Computed values

r²SCAN gives LuPdCuCd [F-43m] an average Bader volume per Lu atom of 14.1 Å3, an average Bader volume per Pd atom of 21.5 Å3, an average Bader volume per Cu atom of 17.1 Å3 and an average Bader volume per Cd atom of 18.7 Å3.
r²SCAN gives YAu11Ga [C2/m] an average Bader volume per Y atom of 16.3 Å3, an average Bader volume per Au atom of 19.6 Å3 and an average Bader volume per Ga atom of 11.9 Å3.
r²SCAN predicts that YHfCu4 [P4/mmm] has an average Bader volume per Y atom of 15.1 Å3, an average Bader volume per Hf atom of 14.2 Å3 and an average Bader volume per Cu atom of 16.8 Å3.
r²SCAN gives KBaLaF6 [P-6] an average Bader volume per K atom of 19.0 Å3, an average Bader volume per Ba atom of 22.3 Å3, an average Bader volume per La atom of 17.4 Å3 and an average Bader volume per F atom of 14.7 Å3.
r2SCAN+rVV10 gives KGaSnTe3 [Cmcm] an average Bader volume per K atom of 22.8 Å3, an average Bader volume per Ga atom of 17.9 Å3, an average Bader volume per Sn atom of 24.2 Å3 and an average Bader volume per Te atom of 45.2 Å3.
r²SCAN predicts that NbPdGa [I4mm] has an average Bader volume per Nb atom of 15.3 Å3, an average Bader volume per Pd atom of 17.5 Å3 and an average Bader volume per Ga atom of 13.7 Å3.
r²SCAN predicts that MnCoNiSi [F-43m] has an average Bader volume per Mn atom of 9.8 Å3, an average Bader volume per Co atom of 11.5 Å3, an average Bader volume per Ni atom of 11.8 Å3 and an average Bader volume per Si atom of 12.6 Å3.
r²SCAN predicts that FeCoGe4 [I4/mcm] has an average Bader volume per Fe atom of 11.7 Å3, an average Bader volume per Co atom of 11.6 Å3 and an average Bader volume per Ge atom of 15.7 Å3.
r²SCAN predicts that Y6SbS5 [C2/m] has an average Bader volume per Y atom of 15.7 Å3, an average Bader volume per Sb atom of 37.7 Å3 and an average Bader volume per S atom of 27.8 Å3.
r²SCAN gives Mn3PdS6 [R-3] an average Bader volume per Mn atom of 9.4 Å3, an average Bader volume per Pd atom of 15.8 Å3 and an average Bader volume per S atom of 22.6 Å3.
r2SCAN+rVV10 gives KNa2CuBr4 [Cmcm] an average Bader volume per K atom of 21.6 Å3, an average Bader volume per Na atom of 9.4 Å3, an average Bader volume per Cu atom of 15.4 Å3 and an average Bader volume per Br atom of 39.5 Å3.
r2SCAN+rVV10 predicts that BaSbAs [Amm2] has an average Bader volume per Ba atom of 27.8 Å3, an average Bader volume per Sb atom of 37.2 Å3 and an average Bader volume per As atom of 31.2 Å3.